{"formula": "Si(100)-(2×1) with the dangling bond of each dimer atom saturated by H", "case": "gain peak (mostly the Si-H stretch of SiH bonded to three Si) in the infrared difference spectrum (after less before, reacting groups only, field normal to the surface, 20 cm-1 line width) of the step Si-H* + SiMe3Cl → Si-SiMe3* + HCl, 1.2 nm² per periodic cell", "xc": "r²SCAN+rVV10", "remark": "the product may have lower forms", "ν̃_harm [cm-1]": 2181}
{"formula": "AlMe3 adsorbed on β-Si3N4(0001) with 6.0 OH and 6.0 NH per nm²", "case": "non-dissociative adsorption, θ = 0.67 nm⁻²", "xc": "rev-vdW-DF2//r²SCAN+rVV10", "remark": "not checked against measurements; counts from the monomer, though the vapour can be largely dimers; the surface is metastable, as it has a lower form", "adsorbate binding energy E_b (more negative = stronger binding) [eV]": -0.98}
{"formula": "vacancy-compensated Pb-doped HfO2 in the antipolar Pbca structure, 9.38% Pb on cation sites, 4.69% V_O on O sites", "case": "zero stress, one Hf29Pb3O61 special quasirandom structure (SQS)", "xc": "HSE06 on r²SCAN+rVV10 geometries", "remark": "not checked against measurements", "ΔE vs. Pca2_1 [meV per formula unit]": -5.9}
{"formula": "thermal atomic layer deposition of Mo on Mo(321) from MoF6 and Si2H6, with MoF6 dosed first", "case": "doses: 10 Pa for 2 s then 100 Pa for 10 s, with 5 s purges", "xc": "a mean-field microkinetic model on RPBE//rev-vdW-DF2 (worse than guessing on published processes)", "remark": "this model missed its lab check; every site acts as a step edge in the model; some by-products' volatility is assumed; self-limited growth", "net Mo deposition per ALD cycle at 100 °C [atoms/nm²]": 0.72, "net Mo deposition per ALD cycle at 200 °C [atoms/nm²]": 7.9, "net Mo deposition per ALD cycle at 300 °C [atoms/nm²]": 7.0}
{"formula": "initially bare Al(100), after adsorbing 6.3 Cl per nm²", "case": "reaction 1/2 Cl2(g) → Cl(surface), 1.27 nm² cell", "xc": "r²SCAN+rVV10", "remark": "this method missed its lab check; a rebuilt layer, which a real surface needn't reach", "avg. reaction energy, zero to current coverage [eV]": -2.39, "mean reaction energy between 3.1 nm⁻² and this coverage [eV]": -2.42}
{"formula": "short-circuited NbN(111)/Al0.67Sc0.33N(0001)/NbN(111) capacitor with a wurtzite film and Nb-terminated electrodes", "case": "film thickness 8 cation planes, less abundant cation ordered in zigzag chains, rock-salt-structured NbN strained in-plane to match the film, atomically sharp interfaces, single-domain state", "xc": "PBEsol in Quantum ESPRESSO on r²SCAN+rVV10 geometries", "remark": "the same calculation in HSE06 missed its lab check; the electrode is strained by up to 5.0%; a band edge may be pinned at the Fermi level", "Schottky barrier for electrons Φ_Bn (P away from the contact) [eV]": 0.78, "Φ_n (P pointing toward the interface) [eV]": 0.20, "p-type SBH (polarization away from the interface) [eV]": 1.86, "hole barrier height for polarization directed toward the interface [eV]": 2.44}
{"formula": "amorphous Ni50Ta50 with one Ta atom replaced by Cu", "case": "unweighted average over sites", "xc": "r2SCAN", "remark": "a learned potential made the glass", "Bader charge of Cu [e]": -0.45, "Bader atomic volume of Cu [Å³]": 13.4, "m_Cu [μ_B]": 0.0, "first-neighbour distance of the Cu atom [Å]": 2.42}
{"formula": "InGaZnO4", "sg": "P2/m", "case": "interstitial O, Ga and Zn ordered in rows, charge +1, C1 but nearly Cs symmetry, local vibrational mode: the only one, mainly a stretch of O-O", "xc": "r2SCAN", "remark": "its lab check passed, but had no case like this; a nearby empty level may soften the modes too much", "Δω_harm (¹⁶O → ¹⁸O at the defect O) [cm-1]": -29.6, "harmonic ¹⁶O → ¹⁸O isotope shift for an O atom 1.34 Å from the defect O atom [cm-1]": -29.2}
{"formula": "hydroxylated monoclinic ZrO2(-111), with 4.5 bridging OH per nm²", "case": "reaction O-H* + ZrCp(NMe2)3 → O-Zr(NMe2)3* + CpH (first ligand exchange), 1.33 nm² cell", "xc": "r²SCAN+rVV10", "ZPE(separated products) − ZPE(separated reactants) [eV]": -0.07}
{"formula": "amorphous multicomponent oxide with In, Ga and Zn cations in a mole ratio of 2:1:1", "case": "O atom (bonded to 2 In and 2 Zn at 2.03 to 2.25 Å), quenched sample no. 4, free of defects", "xc": "r²SCAN with semicore states", "remark": "such values missed their lab check; a learned potential made the glass", "NQCC C_Q for ¹⁷O [MHz]": 3.03}
{"formula": "a free-standing (110) film of 6 cation layers cut from tetragonal (P42/nmc) HfO2", "case": "indexed on a 3.6 × 3.6 × 5.2 Å cell, with 2 H2O taken up on each face per 26 Å² cell", "xc": "r²SCAN+rVV10", "remark": "not checked against measurements; it may have no barrier to the lower form; only metastable", "interlayer relaxation between cation layers 1 and 2 relative to the bulk (numbered from the surface, averaged over both faces) [%]": 0.0, "interlayer relaxation between cation layers 2 and 3 relative to the bulk (numbered from the surface, averaged over both faces) [%]": -0.3, "interlayer relaxation between cation layers 3 and 4 relative to the bulk (numbered from the surface, averaged over both faces) [%]": 0.1}
{"formula": "W (tungsten)", "case": "aluminum–vacancy pair (AlW–VW), in the lowest-energy configuration along its migration path", "xc": "r2SCAN", "remark": "the same calculation in PBEsol missed its lab check", "algebraically smallest eigenvalue of P_ij, the elastic dipole tensor (positive if the crystal expands) [eV]": -15.9, "intermediate eigenvalue of the elastic dipole tensor (positive for lattice expansion) [eV]": -11.7, "largest principal value of the elastic dipole tensor (positive for lattice expansion) [eV]": -11.7}
{"formula": "Cu2O(100) with a bridging OH density of 5.6 nm⁻², as a model of the native oxide on Cu", "case": "reaction O-H* + MoCl5 → O-MoCl4* + HCl at a full inhibitor layer of acetylacetone (enol) (bound by Hacac + OH* → C5H7O2* + H2O; 2.8 per nm²), less one molecule per cell,, in-plane cell area 1.43 nm²", "xc": "r²SCAN+rVV10", "remark": "not checked against measurements; an unconfirmed saddle", "transition-state energy relative to the separated reactants [eV]": -1.75, "energy barrier with respect to the adsorbed state [eV]": 0.97, "shift of the transition-state energy by the inhibitor, inhibited less uninhibited surface, each at its best site [eV]": 0.49}
{"formula": "amorphous SiO2 with 4.1 OH per nm²", "case": "reaction Ru(dmbd)(CO)3 → Ru(dmbd)(CO)2* + CO (Ru(dmbd)(CO)3 = tricarbonyl(2,3-dimethylbutadiene)ruthenium) at a full inhibitor layer of butylphosphonic acid (bound by BuPO3H2 + OH* → PC4H10O3* + H2O; 3.4 per nm²), 1.45 nm² cell", "xc": "rev-vdW-DF2//r²SCAN+rVV10", "remark": "not checked against measurements; from a constrained structure, not a true saddle; one patch of a glass that a learned potential made; the slab has a lower form", "transition-state energy relative to the separated reactants [eV]": 4.89, "energy barrier with respect to the adsorbed state [eV]": 5.56}
{"formula": "[Cu(C6H5N3)(H2O)2]⁺ dissolved in water", "case": "T-shaped, singlet, ligand bound by 1 ring N, protonated at ring N; ligand, in any protonation state: benzotriazole", "xc": "B3LYP-D4/C-PCM with 12 explicit outer waters", "average Cu–N(ring) bond length [Å]": 1.930, "average Cu–O distance to the coordinated water molecules [Å]": 2.087, "count of donated hydrogen bonds to outer-sphere water": 5, "no. of H-bonds accepted from outer H₂O": 3}
{"formula": "amorphous InGaO_x (In/Ga = 2/1)", "case": "O atom (bonded to 3 In and 1 Ga; 2.69 Å from the defect) at interstitial H (charge -1; as a hydroxyl; nearest metals In at 2.4 Å, In at 2.6 Å, In at 2.7 Å, In at 2.8 Å and Ga at 3.1 Å)", "xc": "LAK on r²SCAN geometries", "remark": "such values missed their lab check; a learned potential made the glass; metals trap two of the electrons, and in HSE06 such forms are almost never as stable as charge +1; the sign means little, as η is near 1", "NQCC C_Q for ¹⁷O [MHz]": 1.03}